{"formula": "AlCl3/Ge(111):Cl, with each top-layer Ge bonded to a single Cl", "case": "intact molecule, surface coverage 0.80 nm^-2", "xc": "r2SCAN+rVV10", "remark": "not checked against measurements", "binding energy relative to ½ Al2Cl6 (negative = more stable than ½ Al2Cl6) [eV]": 0.35}
{"formula": "CH3CH(CH3)CHC(CH3)CH3 adsorbed on Ru(10-11)", "xc": "optB88-vdW//rev-vdW-DF2", "remark": "the same calculation in rev-vdW-DF2 missed its lab check on binding energies", "harmonic free energy of adsorption at 10 Pa and 200 °C [eV]": -0.09, "harmonic free energy of adsorption at 10 Pa and 300 °C [eV]": 0.21, "harmonic free energy of adsorption at 10 Pa and 400 °C [eV]": 0.51}
{"formula": "elementary step cyclo[C(CH2CH3)(SiCl2)CHCHCHCH]* → cyclo[C(CH2CH3)(SiCl)CHCHCHCH]* + Cl* over Si-terminated IrSi(011) (lattice parameters b < a < c)", "xc": "r2SCAN+rVV10//rev-vdW-DF2", "remark": "not checked against measurements", "ΔE_rxn (species adsorbed separately) [eV]": -0.04}
{"formula": "RhAl", "sg": "Pm-3m", "case": "free-standing 1.05 nm thick (110) film, 5 atomic layers, with 8 H atoms/nm² adsorbed in an ordered layer on the top face, 300 K, current along [001], by projection on atomic spheres", "xc": "DFT (r2SCAN)", "relative contribution of adsorbed hydrogen to the ballistic conductance [%]": 0.7, "layer-resolved ballistic conductance fraction (layer 1 from the top, mixed Al–Rh plane) [%]": 23.5, "layer-resolved ballistic conductance fraction (layer 2 from the top, mixed Al–Rh plane) [%]": 11.5, "layer-resolved ballistic conductance fraction (layer 3 from the top, mixed Al–Rh plane) [%]": 12.9, "layer-resolved ballistic conductance fraction (layer 4 from the top, mixed Al–Rh plane) [%]": 18.5, "layer-resolved ballistic conductance fraction (layer 5 from the top, mixed Al–Rh plane) [%]": 32.9}
{"formula": "unmodified copper (111)", "case": "ordered monolayer of the carboxylic acid C13H23F3O2 (R-COOH → RCOO* + ½ H2, R = 12,12,12-trifluorododecyl), coverage 3.64 molecules nm⁻², 1 per surface cell", "xc": "rev-vdW-DF2", "number of gauche defects in the tails [per cell]": 0, "average number of bonds to the surface [per molecule]": 2, "mean bond length between adsorbate O and surface Cu [Å]": 2.00}
{"formula": "aqueous [Ba(OH)(H2O)7]⁺ ion", "case": "snub disphenoid, spin singlet", "xc": "ωB97M-V/SMD//B3LYP-D4 with 12 explicit outer waters", "summed IAO partial charge of the outer waters [e]": 0.19}
{"formula": "Co at the coincidence interface of Mo(110) with O-terminated α-quartz SiO2(0001)", "case": "one solute atom per 1.19 nm², matched at 17:6 surface cells, rotated by 4.7°, SiO2 strained by -0.9% and -4.3%", "xc": "DFT (r2SCAN)", "remark": "not checked against measurements; an idealized interface, with no sites tried inside the SiO2; the partner has distorted; the conductor would break within itself first; the fracture surfaces are metastable; the bare oxygen-rich face may have a lower form", "surface segregation energy, substitutional solute in bulk Mo to the Mo fracture surface, negative if bound [eV]": -1.98}
{"formula": "rock-salt MgO", "case": "(111) film clamped to the lattice of TiN, space group R-3m, pseudocubic axes a ≤ b ≤ c", "xc": "PBEsol on r2SCAN+rVV10 geometries", "remark": "not checked against measurements; functionals give different space groups", "mean Z*aa(Mg) [e]": 1.97, "mean magnesium dynamical effective charge along the b axis [e]": 1.97, "mean Born effective charge Z*cc of Mg [e]": 1.97, "mean Z*aa(O) [e]": -1.97, "mean oxygen dynamical effective charge along the b axis [e]": -1.97, "mean Born effective charge Z*cc of O [e]": -1.97}